{"formula": "BaHgZn2", "sg": "R3m, #160", "xc": "PET-MAD-S 1.6 (machine-learned potential)", "remark": "without LO-TO splitting", "highest zone-center phonon [cm⁻¹]": 148}
{"formula": "CdHgMn2S4", "sg": "I-42m, #121", "xc": "MACE-MPA-0 (machine-learned potential)", "remark": "without LO-TO splitting", "highest zone-center phonon [cm⁻¹]": 275}
{"formula": "Hf3Zn5", "sg": "Pmmm, #47", "xc": "SevenNet-l3i5 (machine-learned potential)", "remark": "without LO-TO splitting", "highest zone-center phonon [cm⁻¹]": 175}
{"formula": "GaNiPdPt", "sg": "P4/nmm, #129", "xc": "HSE06", "remark": "without LO-TO splitting", "highest zone-center phonon [cm⁻¹]": 228}
{"formula": "HgMgSeTe", "sg": "P-4m2, #115", "xc": "PET-OMat-S (machine-learned potential)", "remark": "without LO-TO splitting", "highest zone-center phonon [cm⁻¹]": 276}
{"formula": "Co3Nb4", "sg": "P6/mmm, #191", "xc": "PBEsol", "remark": "without LO-TO splitting", "highest zone-center phonon [cm⁻¹]": 369}
{"formula": "C10H10Cl2HgN6O2", "sg": "P-1, #2", "case": "at 4.5 GPa", "xc": "rVV10", "remark": "without LO-TO splitting", "highest zone-center phonon [cm⁻¹]": 3380}
{"formula": "AsBeNa", "sg": "P63/mmc, #194", "case": "+2% biaxial strain in the (10-10) plane", "xc": "r2SCAN", "remark": "without LO-TO splitting", "highest zone-center phonon [cm⁻¹]": 574}
{"formula": "ordered SnS0.2Te0.8", "sg": "Imm2, #44", "xc": "MACE-MPA-0 (machine-learned potential)", "remark": "without LO-TO splitting", "highest zone-center phonon [cm⁻¹]": 172}
{"formula": "Rh5Ni", "sg": "Cmmm", "xc": "PBEsol", "remark": "without LO-TO splitting", "highest zone-center phonon [cm⁻¹]": 245}
{"formula": "Ni5PTl", "sg": "P4/mmm, #123", "xc": "PBEsol", "remark": "without LO-TO splitting", "highest zone-center phonon [cm⁻¹]": 389}
{"formula": "Co3Cu3Sb2", "sg": "Amm2, #38", "xc": "PET-OMat-S (machine-learned potential)", "remark": "without LO-TO splitting", "highest zone-center phonon [cm⁻¹]": 236}
{"formula": "Al2CNOY", "sg": "R-3m, #166", "xc": "MACE-MPA-0+D3(BJ) (machine-learned potential)", "remark": "without LO-TO splitting", "highest zone-center phonon [cm⁻¹]": 737}
{"formula": "PdPtV6", "sg": "Pm-3, #200", "xc": "PBEsol", "remark": "without LO-TO splitting", "highest zone-center phonon [cm⁻¹]": 286}
{"formula": "Cd2Hg4Se3Te3", "sg": "P3m1, #156", "xc": "PET-OMat-S (machine-learned potential)", "remark": "without LO-TO splitting", "highest zone-center phonon [cm⁻¹]": 166}
{"formula": "ZnIn2GeAs4", "sg": "I-42m", "xc": "r2SCAN", "remark": "without LO-TO splitting", "highest zone-center phonon [cm⁻¹]": 253}